formula & symmetry & functional & result \\
\hline
Si: silicon with 1 B and 1 Si added, structure 382817 & - & r2SCAN & energy from the start -0.65 eV \\
Tl₂Sn₃O₇ & P1̄ & the study of doping limits (r²SCAN, against HSE06's band edges) & p-type doping limit above the valence-band top 1.10 eV \\
bimetallic Pd/Pt(111) surface subjected to +0.5% strain at a temperature of 400 °C & - & RPBE harmonic vibrations & M-CO stretch of atop CO 445 cm⁻¹ \\
NbOCl₂F(100) surface & Cmc2₁ & band alignment in G0W0 (on r²SCAN's bands) & ionisation energy by G0W0 at the most stable face 9.65 eV; electron affinity by G0W0 5.89 eV \\
MgTe:Li,Cl with 15% ZnTe ([Li] = 10^16.12 cm⁻³, [Cl] = 10^16 cm⁻³, growth temperature 720 °C, anion share 1) & - & VASP (PBEsol) & log10 of the holes per cm³ 16.17; log10 of the solubility per cm³ 20.61; supersaturation -0.158 eV \\
HgAs₂O₆(101̄2) surface & P3̄1m & r²SCAN+rVV10 & ionization energy 7.62 eV \\
CoRh₃O₆ & P2₁ & r2SCAN & calculated band gap 0.87 eV \\
SrCrO₄(100) surface & I4₁/amd & r²SCAN+rVV10 & semilocal ionisation energy 7.61 eV; semilocal electron affinity 4.88 eV \\